{"compound": "Ag1 Na2 Sb1", "space_group": "Cmcm, No. 63", "method": "r2SCAN", "calculated density [g/cm³]": 4.37, "energy above the convex hull of competing phases [meV per atom]": -35, "cohesive energy [eV/atom]": 2.34}
{"compound": "Mg1 O6 Ta2", "space_group": "P4₂/mnm, No. 136", "method": "r2SCAN", "calculated density [g/cm³]": 7.82, "energy above the convex hull of competing phases [meV per atom]": -43, "cohesive energy [eV/atom]": 6.96}